[r²SCAN] amorphous ternary oxide containing indium and gallium in a mole ratio of 1 to 1, O atom (bonded to 2 In and 1 Ga at 1.91 to 2.12 Å), defect-free, quenched sample 2 (remark: such values missed their lab check; a learned potential made the glass): ¹⁷O NMR quadrupolar coupling parameter C_Q = 5.91 MHz, asymmetry parameter of the nuclear quadrupole interaction = 0.22
[LAK] orthorhombic TaPt2 [Cmcm], r2SCAN structure, axes c < b < a: ballistic conductance per unit area across the (001) plane = 0.535 ×10¹⁵ S/m², ballistic conductance per unit area across the (100) plane = 0.397 ×10¹⁵ S/m², ballistic conductance per unit area across the (010) plane = 0.475 ×10¹⁵ S/m², ballistic conductance per unit area across the (110) plane = 0.472 ×10¹⁵ S/m², ballistic conductance per unit area across the (101) plane = 0.511 ×10¹⁵ S/m², ballistic conductance per unit area across the (011) plane = 0.471 ×10¹⁵ S/m²
[scalar-relativistic LDA] isolated Li⁰–Pt⁰ atom pair, lowest electronic state found, head-on collision, by centre-of-mass energy (remark: not checked against measurements; lacks spin-orbit coupling, which matters here): minimum approach distance at an energy of 1 eV = 1.435 Å, minimum approach distance at an energy of 3 eV = 1.340 Å, minimum approach distance at an energy of 10 eV = 1.165 Å, minimum approach distance at an energy of 30 eV = 0.967 Å, minimum approach distance at an energy of 100 eV = 0.737 Å
[harmonic transition-state theory on RPBE//rev-vdW-DF2] CHOH* dissociation into COH* + H* on ScSi(010) (Sc/Si termination, c < a < b setting): log10 of the forward rate constant in s⁻¹ at 200 °C = 2.7, log10 of the forward rate constant in s⁻¹ at 300 °C = 4.6, log10 of the forward rate constant in s⁻¹ at 400 °C = 6.0
[r2SCAN+rVV10] O2 adsorption complex on clean Rh(111), coverage 1.01 per nm², intact: shortest bond from adsorbate O to surface Rh = 1.96 Å, largest change in O-O bond length on adsorption = 0.209 Å
[rev-vdW-DF2] Al(C2H5)I adsorbed on Al-terminated θ-CuAl2(001): shortest bond from adsorbate Al to surface Al = 2.61 Å, shortest I–Al bond length between adsorbate and surface = 2.80 Å, intra-adsorbate Al–C bond length = 1.99 Å, intra-adsorbate C–H bond length = 1.10 Å, C-C bond length of the adsorbed species = 1.53 Å, intra-adsorbate Al–I bond length = 2.72 Å
[HSE06 (partly with r2SCAN force constants) + T-matrix and Boltzmann transport] rhombohedral indium gallium zinc oxide (ZnInGaO4) [R3m], Sb incorporated on the Zn sublattice, ordered model, charge +1, no free-carrier scattering, 1e20 defects/cm³, averaged over directions (remark: the same calculation in r2SCAN missed its lab check on dopants that give free carriers; the defect's scattering is probably a little low; the real, disordered material conducts heat much less well; probably a little high, from the phonon mesh): relative reduction in κph (300 K) = 50 %, 1/κ_defective − 1/κ_pristine at 300 K = 39 m K/kW
[HSE06-D3//r2SCAN+rVV10] SiMe3Cl adsorbed on bare β-Ga2O3(010), coverage 0.73 per nm², reacted: split into SiC3H9 (on O) and Cl (on Ga), 1 Si-Cl bond opened (remark: not checked against measurements; the surface is metastable, as it has a lower form; other products may be lower): reactive adsorption energy from the gas (negative if exothermic) = -2.95 eV